Computed values

- Au2SnSr (Pnma, no. 62), 197Au Mössbauer spectrum: r²SCAN Au Mössbauer ΔEQ -2.91 mm/s, EFG tensor eigenvalue Vzz for Au -25.8 ×10²¹ V/m², asymmetry parameter η of the Au EFG tensor 0.62